At the a collision-limit estimate on ωB97M(2)//PBE0-D3(BJ) level, the gas-phase reaction Be(NH2)2 → Be(NH2) + NH2 (remark: not checked against measurements) shows a maximum possible log10 k∞ at 200 °C, k∞ in s⁻¹ of -35.2, a maximum possible log10 k∞ at 300 °C, k∞ in s⁻¹ of -25.9 and a maximum possible log10 k∞ at 400 °C, k∞ in s⁻¹ of -19.4.
According to a collision-limit estimate on PBE0-D3(BJ), the gas-phase reaction PI3 → PI2 + I (remark: not checked against measurements) has a maximum possible log10 k∞ at 200 °C, k∞ in s⁻¹ of -3.0, a maximum possible log10 k∞ at 300 °C, k∞ in s⁻¹ of 0.5 and a maximum possible log10 k∞ at 400 °C, k∞ in s⁻¹ of 2.9.
According to a collision-limit estimate on r2SCAN-D4//PBE0-D3(BJ), the gas-phase reaction TeMe(NMe2) → TeMe + NMe2 (remark: not checked against measurements; spin-orbit coupling is treated only roughly) has a maximum possible log10 k∞ at 200 °C, k∞ in s⁻¹ of 2.6, a maximum possible log10 k∞ at 300 °C, k∞ in s⁻¹ of 5.4 and a maximum possible log10 k∞ at 400 °C, k∞ in s⁻¹ of 7.3.
At the a collision-limit estimate on ωB97M(2)//PBE0-D3(BJ) level, the gas-phase reaction Ni(MeCp)2 → Ni(MeCp) + MeCp (remark: not checked against measurements) shows a maximum possible log10 k∞ at 200 °C, k∞ in s⁻¹ of -20.5, a maximum possible log10 k∞ at 300 °C, k∞ in s⁻¹ of -13.4 and a maximum possible log10 k∞ at 400 °C, k∞ in s⁻¹ of -8.4.
According to a collision-limit estimate on CCSD(T)//PBE0-D3(BJ), the gas-phase reaction Si(NCO)(NMe2)3 → Si(NMe2)3 + NCO (remark: not checked against measurements) has a maximum possible log10 k∞ at 200 °C, k∞ in s⁻¹ of -39.3, a maximum possible log10 k∞ at 300 °C, k∞ in s⁻¹ of -29.0 and a maximum possible log10 k∞ at 400 °C, k∞ in s⁻¹ of -21.8.
According to a collision-limit estimate on ωB97M(2)//PBE0-D3(BJ), the gas-phase reaction SeF → Se + F (remark: not checked against measurements) has a maximum possible log10 k∞ at 200 °C, k∞ in s⁻¹ of -21.4, a maximum possible log10 k∞ at 300 °C, k∞ in s⁻¹ of -15.0 and a maximum possible log10 k∞ at 400 °C, k∞ in s⁻¹ of -10.5.
According to a collision-limit estimate on PBE0-D3(BJ), the gas-phase reaction [Sr(OMe)2]2 → 2 Sr(OMe)2 (remark: not checked against measurements) has a maximum possible log10 k∞ at 200 °C, k∞ in s⁻¹ of -5.4, a maximum possible log10 k∞ at 300 °C, k∞ in s⁻¹ of -1.0 and a maximum possible log10 k∞ at 400 °C, k∞ in s⁻¹ of 2.1.
According to a collision-limit estimate on CCSD(T)//PBE0-D3(BJ), the gas-phase reaction MoO2Cl2(NH2Me) → MoO2Cl2 + MeNH2 (remark: not checked against measurements) has a maximum possible log10 k∞ at 200 °C, k∞ in s⁻¹ of 8.7, a maximum possible log10 k∞ at 300 °C, k∞ in s⁻¹ of 10.4 and a maximum possible log10 k∞ at 400 °C, k∞ in s⁻¹ of 11.6.
At the a collision-limit estimate on PBE0-D3(BJ) level, the gas-phase reaction Ir(iPr-amd)(cod) → Ir(cod) + iPr-amd (cod: 1,5-cyclooctadiene, iPr-amd: N,N'-diisopropylacetamidinato) (remark: not checked against measurements) shows a maximum possible log10 k∞ at 200 °C, k∞ in s⁻¹ of -28.6, a maximum possible log10 k∞ at 300 °C, k∞ in s⁻¹ of -19.7 and a maximum possible log10 k∞ at 400 °C, k∞ in s⁻¹ of -13.5.
At the a collision-limit estimate on PBE0-D3(BJ) level, the gas-phase reaction Ga(CH2Ph)Cl2 → GaCl2 + CH2Ph (remark: not checked against measurements) shows a maximum possible log10 k∞ at 200 °C, k∞ in s⁻¹ of -8.2, a maximum possible log10 k∞ at 300 °C, k∞ in s⁻¹ of -3.4 and a maximum possible log10 k∞ at 400 °C, k∞ in s⁻¹ of 0.0.
According to a collision-limit estimate on r2SCAN-D4//PBE0-D3(BJ), the gas-phase reaction Mo(CO)5(PF3) → Mo(CO)4(PF3) + CO (remark: not checked against measurements) has a maximum possible log10 k∞ at 200 °C, k∞ in s⁻¹ of -1.8, a maximum possible log10 k∞ at 300 °C, k∞ in s⁻¹ of 1.5 and a maximum possible log10 k∞ at 400 °C, k∞ in s⁻¹ of 3.9.
According to a collision-limit estimate on ωB97M(2)//PBE0-D3(BJ), the gas-phase reaction CF2 → CF + F (remark: not checked against measurements) has a maximum possible log10 k∞ at 200 °C, k∞ in s⁻¹ of -40.1, a maximum possible log10 k∞ at 300 °C, k∞ in s⁻¹ of -30.1 and a maximum possible log10 k∞ at 400 °C, k∞ in s⁻¹ of -23.1.
According to a collision-limit estimate on ωB97M(2)//PBE0-D3(BJ), the gas-phase reaction Ta(NEt)Cl3 → Ta(NEt)Cl2 + Cl (remark: not checked against measurements) has a maximum possible log10 k∞ at 200 °C, k∞ in s⁻¹ of -35.2, a maximum possible log10 k∞ at 300 °C, k∞ in s⁻¹ of -26.0 and a maximum possible log10 k∞ at 400 °C, k∞ in s⁻¹ of -19.6.
According to a collision-limit estimate on r2SCAN-D4//PBE0-D3(BJ), the gas-phase reaction GeCl3(OAc) → GeCl3 + OAc (remark: not checked against measurements) has a maximum possible log10 k∞ at 200 °C, k∞ in s⁻¹ of -15.7, a maximum possible log10 k∞ at 300 °C, k∞ in s⁻¹ of -9.5 and a maximum possible log10 k∞ at 400 °C, k∞ in s⁻¹ of -5.2.
According to a collision-limit estimate on ωB97M(2)//PBE0-D3(BJ), the gas-phase reaction GaH2(hmds) → GaH2 + hmds (hmds: bis(trimethylsilyl)amido) (remark: not checked against measurements) has a maximum possible log10 k∞ at 200 °C, k∞ in s⁻¹ of -26.4, a maximum possible log10 k∞ at 300 °C, k∞ in s⁻¹ of -18.5 and a maximum possible log10 k∞ at 400 °C, k∞ in s⁻¹ of -13.0.
According to a collision-limit estimate on CCSD(T)//PBE0-D3(BJ), the gas-phase reaction OsO3 → OsO2 + O (remark: not checked against measurements; a large T1 diagnostic) has a maximum possible log10 k∞ at 200 °C, k∞ in s⁻¹ of -48.0, a maximum possible log10 k∞ at 300 °C, k∞ in s⁻¹ of -36.4 and a maximum possible log10 k∞ at 400 °C, k∞ in s⁻¹ of -28.4.
At the a collision-limit estimate on ωB97M-V//PBE0-D3(BJ) level, the gas-phase reaction [Ga(NCO)3]2 → 2 Ga(NCO)3 (remark: not checked against measurements) shows a maximum possible log10 k∞ at 200 °C, k∞ in s⁻¹ of 2.0, a maximum possible log10 k∞ at 300 °C, k∞ in s⁻¹ of 4.9 and a maximum possible log10 k∞ at 400 °C, k∞ in s⁻¹ of 7.0.
According to a collision-limit estimate on r2SCAN-D4//PBE0-D3(BJ), the gas-phase reaction [BaF2]2 → 2 BaF2 (remark: not checked against measurements) has a maximum possible log10 k∞ at 200 °C, k∞ in s⁻¹ of -6.6, a maximum possible log10 k∞ at 300 °C, k∞ in s⁻¹ of -2.3 and a maximum possible log10 k∞ at 400 °C, k∞ in s⁻¹ of 0.7.
At the a collision-limit estimate on CCSD(T)//PBE0-D3(BJ) level, the gas-phase reaction Zr(SiCl3)Cl3 → ZrCl3 + SiCl3 (remark: not checked against measurements) shows a maximum possible log10 k∞ at 200 °C, k∞ in s⁻¹ of -7.2, a maximum possible log10 k∞ at 300 °C, k∞ in s⁻¹ of -2.5 and a maximum possible log10 k∞ at 400 °C, k∞ in s⁻¹ of 0.7.
At the a collision-limit estimate on r2SCAN-D4//PBE0-D3(BJ) level, the gas-phase reaction W(O)Me4 → W(O)Me3 + Me (remark: not checked against measurements) shows a maximum possible log10 k∞ at 200 °C, k∞ in s⁻¹ of 0.0, a maximum possible log10 k∞ at 300 °C, k∞ in s⁻¹ of 3.4 and a maximum possible log10 k∞ at 400 °C, k∞ in s⁻¹ of 5.8.
At the a collision-limit estimate on CCSD(T)//PBE0-D3(BJ) level, the gas-phase reaction GaMe2(NiPr2) → GaMe2 + NiPr2 (remark: not checked against measurements) shows a maximum possible log10 k∞ at 200 °C, k∞ in s⁻¹ of -17.4, a maximum possible log10 k∞ at 300 °C, k∞ in s⁻¹ of -10.9 and a maximum possible log10 k∞ at 400 °C, k∞ in s⁻¹ of -6.4.
At the a collision-limit estimate on ωB97M(2)//PBE0-D3(BJ) level, the gas-phase reaction ZrCl3Br → ZrCl3 + Br (remark: not checked against measurements) shows a maximum possible log10 k∞ at 200 °C, k∞ in s⁻¹ of -28.3, a maximum possible log10 k∞ at 300 °C, k∞ in s⁻¹ of -20.5 and a maximum possible log10 k∞ at 400 °C, k∞ in s⁻¹ of -15.0.
According to a collision-limit estimate on PBE0-D3(BJ), the gas-phase reaction Si(NEtMe)(OMe)3 → Si(OMe)3 + NEtMe (remark: not checked against measurements) has a maximum possible log10 k∞ at 200 °C, k∞ in s⁻¹ of -24.1, a maximum possible log10 k∞ at 300 °C, k∞ in s⁻¹ of -16.3 and a maximum possible log10 k∞ at 400 °C, k∞ in s⁻¹ of -10.9.
According to a collision-limit estimate on ωB97M(2)//PBE0-D3(BJ), the gas-phase reaction Hf(SiH3)Cl3 → HfCl3 + SiH3 (remark: not checked against measurements) has a maximum possible log10 k∞ at 200 °C, k∞ in s⁻¹ of -10.2, a maximum possible log10 k∞ at 300 °C, k∞ in s⁻¹ of -5.3 and a maximum possible log10 k∞ at 400 °C, k∞ in s⁻¹ of -1.9.
At the a collision-limit estimate on ωB97M(2)//PBE0-D3(BJ) level, the gas-phase reaction P(SMe)3 → P(SMe)2 + SMe (remark: not checked against measurements) shows a maximum possible log10 k∞ at 200 °C, k∞ in s⁻¹ of -9.5, a maximum possible log10 k∞ at 300 °C, k∞ in s⁻¹ of -4.5 and a maximum possible log10 k∞ at 400 °C, k∞ in s⁻¹ of -1.0.
At the a collision-limit estimate on ωB97M-V//PBE0-D3(BJ) level, the gas-phase reaction AlBr3(CO) → AlBr3 + CO (remark: not checked against measurements) shows a maximum possible log10 k∞ at 200 °C, k∞ in s⁻¹ of 12.6.
According to a collision-limit estimate on r2SCAN-D4//PBE0-D3(BJ), the gas-phase reaction WO2(OiPr)2 → WO2(OiPr) + OiPr (remark: not checked against measurements) has a maximum possible log10 k∞ at 200 °C, k∞ in s⁻¹ of -28.8, a maximum possible log10 k∞ at 300 °C, k∞ in s⁻¹ of -20.2 and a maximum possible log10 k∞ at 400 °C, k∞ in s⁻¹ of -14.1.
According to a collision-limit estimate on ωB97M(2)//PBE0-D3(BJ), the gas-phase reaction MgCp(SMe) → MgCp + SMe (remark: not checked against measurements) has a maximum possible log10 k∞ at 200 °C, k∞ in s⁻¹ of -16.8, a maximum possible log10 k∞ at 300 °C, k∞ in s⁻¹ of -10.8 and a maximum possible log10 k∞ at 400 °C, k∞ in s⁻¹ of -6.6.
At the a collision-limit estimate on PBE0-D3(BJ) level, the gas-phase reaction Mg(EtCp)2 → Mg(EtCp) + EtCp (remark: not checked against measurements) shows a maximum possible log10 k∞ at 200 °C, k∞ in s⁻¹ of -14.7, a maximum possible log10 k∞ at 300 °C, k∞ in s⁻¹ of -8.5 and a maximum possible log10 k∞ at 400 °C, k∞ in s⁻¹ of -4.2.
According to a collision-limit estimate on ωB97M-V//PBE0-D3(BJ), the gas-phase reaction W(iBu)F5 → WF5 + iBu (remark: not checked against measurements) has a maximum possible log10 k∞ at 200 °C, k∞ in s⁻¹ of 0.7, a maximum possible log10 k∞ at 300 °C, k∞ in s⁻¹ of 4.2 and a maximum possible log10 k∞ at 400 °C, k∞ in s⁻¹ of 6.7.
At the a collision-limit estimate on PBE0-D3(BJ) level, the gas-phase reaction Sn(NMe2)3(OiPr) → Sn(NMe2)3 + OiPr (remark: not checked against measurements) shows a maximum possible log10 k∞ at 200 °C, k∞ in s⁻¹ of -12.0, a maximum possible log10 k∞ at 300 °C, k∞ in s⁻¹ of -6.3 and a maximum possible log10 k∞ at 400 °C, k∞ in s⁻¹ of -2.4.
According to a collision-limit estimate on ωB97M-V//PBE0-D3(BJ), the gas-phase reaction CuCl(PF3) → CuCl + PF3 (remark: not checked against measurements; unsure, as CCSD(T) disagrees) has a maximum possible log10 k∞ at 200 °C, k∞ in s⁻¹ of 2.4, a maximum possible log10 k∞ at 300 °C, k∞ in s⁻¹ of 5.1 and a maximum possible log10 k∞ at 400 °C, k∞ in s⁻¹ of 7.0.